Computed values

LDA gives neutral boron in an interstitial position (B_i) in cubic NiSb2 in Pa-3 (24-atom cell, Ni-rich) (remark: doubtful: it includes the strain energy of another functional's geometry) a defect formation enthalpy ΔH_f of 1.48 eV. r²SCAN+D3(BJ)-ATM gives the neutral nitrogen vacancy (V_N) (site 5 of 8) in monoclinic Ga2AlB5N8 in Pm (32-atom cell, from the pure elements) (remark: doubtful: it includes the strain energy of another functional's geometry) a defect formation enthalpy ΔH_f of 6.61 eV. GGA-PBEsol predicts that a neutral Si-on-Ru antisite in Zr3MoRu2Si3 in Cm (27-atom cell, from the pure elements) has a defect formation enthalpy ΔH_f of 1.30 eV. LDA predicts that a neutral tin interstitial (Sn_i) in monoclinic SnGe5Se3Te3 in Cm (36-atom cell, from the pure elements) (remark: doubtful: it includes the strain energy of another functional's geometry) has a defect formation enthalpy ΔH_f of 1.03 eV. HSE gives a neutral niobium-on-gallium antisite defect (Nb_Ga) in cubic Nb6PdGa in Pm-3 (32-atom cell, from the pure elements) (remark: doubtful: it includes the strain energy of another functional's geometry) a defect formation enthalpy ΔH_f of 0.28 eV. HSE predicts that the neutral platinum vacancy (V_Pt) in hexagonal FePt3 in P63/mmc (24-atom cell, Pt-rich) (remark: doubtful: it includes the strain energy of another functional's geometry) has a defect formation enthalpy ΔH_f of 1.75 eV. PET-OMAD-S (machine-learned potential) gives the neutral vanadium vacancy (Vac_V) (site 2 of 2) in monoclinic V6C5 in C2/m (33-atom cell, V-rich) a defect formation enthalpy ΔH_f of 4.43 eV. r²SCAN+rVV10 predicts that the neutral molybdenum vacancy (V_Mo) (site 3 of 4) in trigonal Mo4S2SeTe5 in P3m1 (36-atom cell, from the pure elements) has a defect formation enthalpy ΔH_f of 4.05 eV. PET-OMAD-S (machine-learned potential) predicts that a neutral As-on-Sb antisite (site 1 of 2) in Al6P3AsSb2 in Pm (24-atom cell, from the pure elements) has a defect formation enthalpy ΔH_f of -0.67 eV. r²SCAN+D3(BJ) gives the neutral oxygen vacancy (Vac_O) (site 2 of 3) in monoclinic VIrO5 in C2/c (28-atom cell, from the pure elements) a defect formation enthalpy ΔH_f of 3.48 eV. GGA-PBEsol predicts that the neutral nitrogen vacancy (V_N) (next to 6 Ta) in hexagonal Ta2WN3 in P-6m2 (24-atom cell, from the pure elements) has a defect formation enthalpy ΔH_f of 3.98 eV. r²SCAN predicts that a neutral copper-on-silicon antisite defect (Cu_Si) (site 1 of 2) in rhombohedral CuGaSi2O6 in R3 (40-atom cell, from the pure elements) has a defect formation enthalpy ΔH_f of 4.27 eV. PET-OMAD-S (machine-learned potential) gives the neutral yttrium vacancy (V_Y) in cubic CaYAgAl in F-43m (32-atom cell, from the pure elements) a defect formation enthalpy ΔH_f of 2.42 eV. BLYP gives a neutral Ga-on-Ca antisite in Ca2PtZn3Ga4 in P-4m2 (30-atom cell, from the pure elements) (remark: doubtful: it includes the strain energy of another functional's geometry) a defect formation enthalpy ΔH_f of 2.71 eV. r²SCAN predicts that the neutral arsenic vacancy (V_As) (site 2 of 2) in seligmannite (CuPbAsS3) (24-atom cell, from the pure elements) has a defect formation enthalpy ΔH_f of 2.61 eV. GGA-PBEsol gives a neutral vanadium-on-copper antisite defect in tetragonal V2Ir9Cu in P4/mmm (48-atom cell, from the pure elements) a defect formation enthalpy ΔH_f of -2.55 eV. GGA-PBEsol gives a neutral O vacancy in SrPtWO6 in P312 (27-atom cell, from the pure elements) a defect formation enthalpy ΔH_f of 2.38 eV. MACE-MPA-0 (machine-learned potential) predicts that the neutral palladium vacancy (V_Pd) (site 3 of 5) in tetragonal ZrTi3Pd12 in P4/mmm (32-atom cell, from the pure elements) has a defect formation enthalpy ΔH_f of 2.22 eV. SevenNet-0 (machine-learned potential) gives the neutral platinum vacancy (V_Pt) (next to 4 Au, 4 Pt and 4 Zn) in tetragonal Pt3AuZn2 in P4/mmm (24-atom cell, from the pure elements) a defect formation enthalpy ΔH_f of 0.89 eV. GGA-PBEsol gives the neutral silver vacancy (V_Ag) (4-fold site) in tetragonal La2Ag3Zn4In in P-4m2 (30-atom cell, from the pure elements) a defect formation enthalpy ΔH_f of 1.19 eV. PET-OMat-S (machine-learned potential) gives a neutral thallium-on-iodine antisite defect (Tl_I) in a sheet of AcTlI (24-atom cell, from the pure elements) a defect formation enthalpy ΔH_f of 3.56 eV. PET-OMAD-S (machine-learned potential) gives the neutral silicon vacancy (V_Si) (8-fold site) in trigonal Sr3Si5 in P31m (48-atom cell, Si-rich) a defect formation enthalpy ΔH_f of 0.65 eV. r²SCAN predicts that the neutral oxygen vacancy (V_O) (2-fold site) in orthorhombic ScNiAlO4 in Imma (28-atom cell, from the pure elements) (remark: not the ground state) has a defect formation enthalpy ΔH_f of 5.96 eV. r²SCAN predicts that the neutral palladium vacancy (V_Pd) (site 5 of 5) in tetragonal WPd12In3 in P4/mmm (32-atom cell, from the pure elements) has a defect formation enthalpy ΔH_f of 1.17 eV.